| Compound | Space group | Case | Method | Remark | Result |
|---|---|---|---|---|---|
| beta-Si3N4 | - | point defect Os(Si), μ_tot(q = -1) = 1 μB, μ_tot(q = -2) = 0 μB, q = -1 in a metastable atomic configuration | HISS | one charge is never the lowest (negative U); the spin is unsure; such values missed their lab check | vertical emission energy for radiative capture of an electron by the defect in charge state -1 3.35 eV; E_opt (vertical), electron photoionization to the conduction band from charge -2 5.06 eV; vertical luminescence energy for valence-band hole capture, initial defect charge -2 1.57 eV; optical ionization energy (vertical) for hole detrapping from charge -1 3.27 eV |
| diamond cubic Si | - | point defect Be(i), μ_tot(q = +1) = 1 μB, μ_tot(q = 0) = 0 μB, q = 0 in a metastable atomic configuration | r2SCAN meta-GGA | such energies were too low in their lab check | vertical emission energy for radiative capture of an electron by the defect in charge state +1 0.09 eV; E_opt (vertical), electron photoionization to the conduction band from charge 0 0.16 eV; vertical luminescence energy for valence-band hole capture, initial defect charge 0 0.62 eV; optical ionization energy (vertical) for hole detrapping from charge +1 0.69 eV |
| monoclinic HfO2 | P21/c | point defect C(O), O site in a shell of 4 Hf, mean radius 2.20 Å, charge states -1 and -2 with net moments of 1 μB and 0 μB respectively | DD-r2SCAN | one charge is never the lowest (negative U); such values missed their lab check | vertical emission energy for radiative capture of an electron by the defect in charge state -1 2.04 eV; E_opt (vertical), electron photoionization to the conduction band from charge -2 4.06 eV |
| m-ZrO2 | - | point defect W(Zr), total magnetic moment 0 μB for q = +2 and 1 μB for q = +1 | HSE06 hybrid DFT | the host also self-traps holes; such energies were too low in their lab check | vertical luminescence energy for valence-band hole capture, initial defect charge +1 2.06 eV; optical ionization energy (vertical) for hole detrapping from charge +2 3.88 eV |
| hexagonal GaN | - | point defect O(i), total magnetic moment 1 μB for q = +1 and 0 μB for q = 0 | r2SCAN meta-GGA | the same atoms are lower as another defect; such energies were too low in their lab check | vertical emission energy for radiative capture of an electron by the defect in charge state +1 0.86 eV; optical ionization energy (vertical) for hole detrapping from charge +1 1.51 eV |
| 4H-SiC | P63mc | Ca on Si's site, on the quasi-cubic site of Si, net spin 2 μB at charge 0 and 1 μB at charge -1 | HISS | the spin is unsure; such values missed their lab check | vertical emission energy for radiative capture of an electron by the defect in charge state 0 1.79 eV; E_opt (vertical), electron photoionization to the conduction band from charge -1 2.80 eV; vertical luminescence energy for valence-band hole capture, initial defect charge -1 0.89 eV; optical ionization energy (vertical) for hole detrapping from charge 0 1.89 eV |
| monoclinic Ga2O3 | - | v(O)-v(O) pair, 3-fold Ga-coordinated O site (mean distance 1.91 Å) and 4-fold Ga-coordinated O site (mean distance 2.01 Å), total magnetic moment 1 μB for q = +3 and 0 μB for q = +2, metastable configuration for q = +2 | r2SCAN meta-GGA | one charge is never the lowest (negative U); the pair isn't bound at some charges; such energies were too low in their lab check | vertical emission energy for radiative capture of an electron by the defect in charge state +3 0.90 eV |
| zincblende SiGe | - | v(Si)-C(Si) pair, alloy with ordered site occupancy, spin-only moment 1 μ_B at charge state -1, 0 μ_B at charge state -2 | DD-r2SCAN | the spin is unsure; the same atoms are lower as another defect; a lower electronic state was found; such values missed their lab check | vertical emission energy for radiative capture of an electron by the defect in charge state -1 0.11 eV; E_opt (vertical), electron photoionization to the conduction band from charge -2 0.48 eV; vertical luminescence energy for valence-band hole capture, initial defect charge -2 0.62 eV; optical ionization energy (vertical) for hole detrapping from charge -1 0.99 eV |